Computed values

Formula; Symmetry; System; Theory; Result
Ag2ClBr (110) surface; #122; 8.5-Å-thick slab; r2SCAN; surface energy per unit area 0.11 J m-2
Rh3Al4; #166; neutral aluminum vacancy (13-fold site), calculated in a cell of 28 atoms; HSE06; density of electronic states g(E) within roughly 0.4 eV on either side of the Fermi level 0.365 states/eV per atom